DFT results

Rh2NiY2Si3 (Amm2, orthorhombic) by r²SCAN (remark: metallic, and in good metals electrons carry most of the heat) => ratio of bulk to shear moduli (K/G) 1.82, speed of sound (longitudinal) 6.29 km/s, speed of sound (transverse waves) 3.54 km/s, mean acoustic wave velocity 3.94 km/s, θ_D 457 K, amorphous limit of the lattice thermal conductivity 1.1 W/(m·K)
SbSeS5 (P1, triclinic) by r2SCAN+rVV10 => ratio of bulk to shear moduli (K/G) 1.99, speed of sound (longitudinal) 2.26 km/s, speed of sound (transverse waves) 1.24 km/s, mean acoustic wave velocity 1.38 km/s, θ_D 135 K, amorphous limit of the lattice thermal conductivity 0.28 W/(m·K)
BaGd2S4 (Pnma) by r2SCAN+rVV10 => ratio of bulk to shear moduli (K/G) 1.87, speed of sound (longitudinal) 4.45 km/s, speed of sound (transverse waves) 2.49 km/s, mean acoustic wave velocity 2.77 km/s, θ_D 278 K, amorphous limit of the lattice thermal conductivity 0.60 W/(m·K)
SnZn2La8 (C2/m, monoclinic) by r²SCAN (remark: metallic, and in good metals electrons carry most of the heat) => ratio of bulk to shear moduli (K/G) 2.53, speed of sound (longitudinal) 2.99 km/s, speed of sound (transverse waves) 1.52 km/s, mean acoustic wave velocity 1.70 km/s, θ_D 161 K, amorphous limit of the lattice thermal conductivity 0.34 W/(m·K)
Ni3TiP4O16 (Pm, monoclinic) by r2SCAN+U => ratio of bulk to shear moduli (K/G) 1.18, speed of sound (longitudinal) 6.03 km/s, speed of sound (transverse waves) 3.81 km/s, mean acoustic wave velocity 4.19 km/s, θ_D 562 K, amorphous limit of the lattice thermal conductivity 1.5 W/(m·K)
Ni4MgSi6 (I-42m, tetragonal) by r²SCAN (remark: metallic, and in good metals electrons carry most of the heat) => ratio of bulk to shear moduli (K/G) 6.51, speed of sound (longitudinal) 6.03 km/s, speed of sound (transverse waves) 2.15 km/s, mean acoustic wave velocity 2.44 km/s, θ_D 305 K, amorphous limit of the lattice thermal conductivity 1.0 W/(m·K)
Zn2RhY2 (C2/c, monoclinic) by r²SCAN (remark: metallic, and in good metals electrons carry most of the heat) => ratio of bulk to shear moduli (K/G) 4.23, speed of sound (longitudinal) 3.89 km/s, speed of sound (transverse waves) 1.65 km/s, mean acoustic wave velocity 1.87 km/s, θ_D 203 K, amorphous limit of the lattice thermal conductivity 0.53 W/(m·K)
NH4VP2O7 (P21/c) by r2SCAN+U => ratio of bulk to shear moduli (K/G) 1.42, speed of sound (longitudinal) 6.49 km/s, speed of sound (transverse waves) 3.91 km/s, mean acoustic wave velocity 4.32 km/s, θ_D 597 K, amorphous limit of the lattice thermal conductivity 1.7 W/(m·K)
In2Fe3S2 (R-3m, rhombohedral) by r²SCAN (remark: metallic, and in good metals electrons carry most of the heat) => ratio of bulk to shear moduli (K/G) 1.38, speed of sound (longitudinal) 4.22 km/s, speed of sound (transverse waves) 2.56 km/s, mean acoustic wave velocity 2.83 km/s, θ_D 327 K, amorphous limit of the lattice thermal conductivity 0.78 W/(m·K)
In2Ir4BaGe4 (I-42m, tetragonal) by r²SCAN => ratio of bulk to shear moduli (K/G) 1.68, speed of sound (longitudinal) 4.80 km/s, speed of sound (transverse waves) 2.76 km/s, mean acoustic wave velocity 3.07 km/s, θ_D 339 K, amorphous limit of the lattice thermal conductivity 0.79 W/(m·K)
Sr3GeBr2 (Immm) by r2SCAN+rVV10 => ratio of bulk to shear moduli (K/G) 1.64, speed of sound (longitudinal) 3.50 km/s, speed of sound (transverse waves) 2.03 km/s, mean acoustic wave velocity 2.25 km/s, θ_D 209 K, amorphous limit of the lattice thermal conductivity 0.41 W/(m·K)
Al4NiSc2Ge2 (I4/mmm, tetragonal) by r²SCAN (remark: metallic, and in good metals electrons carry most of the heat) => ratio of bulk to shear moduli (K/G) 1.58, speed of sound (longitudinal) 6.61 km/s, speed of sound (transverse waves) 3.87 km/s, mean acoustic wave velocity 4.30 km/s, θ_D 499 K, amorphous limit of the lattice thermal conductivity 1.2 W/(m·K)
Ca3Hf2TaN6 (C2/m) by r²SCAN (remark: metallic, and in good metals electrons carry most of the heat) => ratio of bulk to shear moduli (K/G) 1.30, speed of sound (longitudinal) 6.91 km/s, speed of sound (transverse waves) 4.26 km/s, mean acoustic wave velocity 4.70 km/s, θ_D 601 K, amorphous limit of the lattice thermal conductivity 1.6 W/(m·K)
SnCa5S6 (C2/m, monoclinic) by r²SCAN => ratio of bulk to shear moduli (K/G) 1.56, speed of sound (longitudinal) 6.12 km/s, speed of sound (transverse waves) 3.60 km/s, mean acoustic wave velocity 3.99 km/s, θ_D 414 K, amorphous limit of the lattice thermal conductivity 0.90 W/(m·K)
K2SiP2 (Ibam, orthorhombic) by r2SCAN+rVV10 => ratio of bulk to shear moduli (K/G) 2.10, speed of sound (longitudinal) 4.76 km/s, speed of sound (transverse waves) 2.57 km/s, mean acoustic wave velocity 2.87 km/s, θ_D 286 K, amorphous limit of the lattice thermal conductivity 0.62 W/(m·K)
ErNaP2S6 (P-1, triclinic) by r²SCAN => ratio of bulk to shear moduli (K/G) 1.77, speed of sound (longitudinal) 4.01 km/s, speed of sound (transverse waves) 2.27 km/s, mean acoustic wave velocity 2.53 km/s, θ_D 267 K, amorphous limit of the lattice thermal conductivity 0.60 W/(m·K)